Calculated properties

the Cl–Si–(μ-O)–Si(O)–H surface dimer was studied in r2SCAN ΔSCF with a full core hole, where its O 1s shift equals -0.57 eV and its Si 2p shift of the left atom equals 1.75 eV.
Within rev-vdW-DF2, PbGeS$_{2}$ in #26 is found to have an energy of formation of -0.41 eV/atom.
Within VASP (HSE06, coarse mesh), −1.5%-strained InSb is found to have a log10 of the direct electron Auger coefficient Cn of -26.29 cm⁶/s, a log10 of the direct hole Auger coefficient Cp of -26.08 cm⁶/s and a height of the lowest X or L valley of 0.627 eV.
Within r2SCAN+D4, Al2SbAs in I-42d is found to have a calculated band gap of 1.56 eV.
Within VASP (PBEsol, Makov-Payne), complex of four-coordinated O with neighboring Sn and La atoms in Y$_{2}$O$_{3}$ under Δμ(O) = −2 eV conditions is found to have a depth of the first electron of 1.00 eV, a relaxation energy of the first electron of 1.15 eV and a correlation energy U of -0.503 eV.
The (111) surface of C15 LaOs2 in Fd-3m was studied in r²SCAN, where its surface energy equals 1.33 J/m2.
arsenic-doped WS$_{2}$ with a dopant concentration of 10^17.1 cm⁻³, annealed at 425 °C after growth at 600 °C, an anion share of 0.3 and a hydrogen partial pressure of 10^−3.5 bar was studied in VASP (PBEsol) (remark: hydrogen from H2 or its compound with the anion, whichever gives it the lower chemical potential; an upper limit), where its log10 of the compensating charge per cm³ equals 12.
AlNaCs$_{2}$Cl$_{6}$ in #225 was studied in r2SCAN+rVV10, where its net moment equals 0.00 μB/atom.
CuYOSe in #166 was studied in r2SCAN+rVV10, where its volume equals 16.5 Å³/atom.
Within r2SCAN+rVV10, LaCBr in C2/m is found to have a net moment of 0.00 μB/atom.
Within the study of a defect in DD-RSH-CAM (on r2SCAN's structures), a Br vacancy defect in SrK$_{2}$Br$_{3}$Cl in #5 is found to have an anion vacancy's donor level below the conduction-band bottom, by DD-RSH-CAM of 1.33 eV, a defect's acceptor level by DD-RSH-CAM, above the valence-band top of 6.68 eV and a defect's deepest level by DD-RSH-CAM, from the nearer band edge of 1.33 eV.
Cd$_{2}$Cs$_{3}$Cl$_{2}$F$_{5}$ in #139 was studied in r²SCAN, where its volume equals 22.7 Å³/atom.
Within r²SCAN, NbYCa$_{2}$O$_{6}$ in #146 is found to have a net moment of 0.00 μB/atom.
Tl$_{4}$CsCl$_{5}$ in #83 was studied in r2SCAN+rVV10, where its volume equals 28.7 Å³/atom.
Within our DFT code (r2SCAN), SnSe, doped with 10^19.6 cm⁻³ Li, grown at 450 °C with anion share 1 is found to have a log10 of the holes per cm³ of 19.95, a log10 of the compensating charge per cm³ of 13.36 and a supersaturation of -0.0762 eV.
Within r2SCAN+rVV10, the GaSrSiH (01$\bar{1}$1) surface in #156 (remark: may be polar) is found to have a surface energy of 1.19 J/m2.
Within r²SCAN, the PtNa$_{2}$O$_{2}$ (010) surface in #71 is found to have a surface energy of 0.80 J/m2.
TmRhSi3 in Cmmm was studied in r²SCAN (remark: 4f moments left out), where its net moment equals 0.00 μB/atom.
Sb solute in Rh under −1.5 GPa at T = 350 °C was studied in PBEsol barriers and modes in the five-frequency model (remark: positive pressure is hydrostatic tension), where its log10 of the solute's D in cm²/s equals -31.94.
SbO$_{5}$P in #15 was studied in G0W0@r2SCAN, where its calculated band gap by G0W0 equals 6.15 eV.
Y$_{2}$GeI$_{2}$ in #166 was studied in optB86b-vdW, where its density equals 5.23 g/cm³ and its energy above competing phases equals -47 meV/atom.
Within r²SCAN, AgCdInS3 in P1 is found to have an electronic permittivity by r2SCAN of 6.33.
Within GGA-PBE, La2Th4Tc9Os3 in R-3m is found to have a net moment of 0.00 μB/atom.
Within r²SCAN, Cu$_{3}$Mg$_{2}$Ba in #65 is found to have a density of 4.99 g/cm³, an energy above competing phases of 114 meV/atom, a cohesive energy of 2.85 eV/atom and a states at Fermi level of 0.49 per eV per atom.
Within VASP (PBE), ⅓ CH3 + ⅓ CN + ⅓ P on Si(111) at −0.5% strain (remark: counted from the hydrogen-terminated face) is found to have an added surface stress of 2.07 N/m.
Within HSE06+D3, CdBiO$_{2}$I in #38 is found to have a volume of 20.8 Å³/atom.
GaP with 1×10¹³ cm⁻³ Zn at +0.6% strain was studied in VASP (r2SCAN) (remark: the next with an even envelope), where its splitting to the next level equals 34.9 meV.
Within r2SCAN+rVV10, YSiCl in Cmcm is found to have an energy of formation of -1.48 eV/atom.
lithium-doped SnS with a dopant concentration of 10^18.1 cm⁻³, annealed at 350 °C after growth at 700 °C, an anion share of 1 and a hydrogen partial pressure of 10^−4 bar was studied in VASP (PBEsol with hybrid band edges) (remark: hydrogen from H2 or its compound with the anion, whichever gives it the lower chemical potential), where its log10 of the holes per cm³ equals 19.87 and its log10 of the compensating charge per cm³ equals 14.7.
ordered Ge$_{0.75}$Si$_{0.25}$O$_{2}$ in #14 was studied in r²SCAN, where its hole self-trapping energy equals 0.13 eV and its depth of the self-trapped hole's level equals 0.91 eV.
Within r2SCAN+rVV10, RbI$_{7}$ in #14 (NSP calculation) is found to have an energy of formation of -0.41 eV/atom.
GaN host cell + 1 F + 1 N + 1 Si − 1 Ga (geometry 006474) was studied in our DFT code (PBEsol), where its energy from the start equals -0.57 eV.